## free-standing (101) slab of tetragonal (P42/nmc) ZrO₂ with 6 cation layers, indexing cell: 3.6 × 3.6 × 5.2 Å, surfaces: bare, defects per 45 Å² cell: 2 Gd_Zr and 1 V_O, dopant position: outermost cation layer
r2SCAN on r2SCAN+rVV10 geometries results
remark: not checked against measurements
solution energy E_sol referenced to C-type Gd₂O₃ and monoclinic ZrO₂: -0.732 eV per Gd
Δ(E_vac,near − E_vac,far) on doping (faces near to and far from the dopants): -0.13 eV

## a free-standing (101) film of 6 cation layers cut from tetragonal (P42/nmc) HfO2, indexed on a 3.6 × 3.6 × 5.2 Å cell, bare, doped with 2 Gd for Hf and 1 O vacancy per 45 Å² cell, dopants in the outermost cation layer
one-shot HSE06 on r2SCAN+rVV10 orbitals and geometries results
remark: not checked against measurements; the doped film is only metastable
solution energy E_sol referenced to C-type Gd₂O₃ and monoclinic HfO₂: -0.975 eV per Gd